## TiPt5P (P4/mmm)
DFT-PBEsol results
computed bandgap energy: 0.00 eV

## As$_4$HgMg$_4$Zn (P3m1, #156)
DFT (r2SCAN) results
computed bandgap energy: 0.39 eV

## CdSc2Ni (P4/mmm)
PBEsol+DMFT results
computed bandgap energy: 0.00 eV

## B$_4$NbTa (Cmmm, #65)
hybrid DFT (HSE06) results
computed bandgap energy: 0.00 eV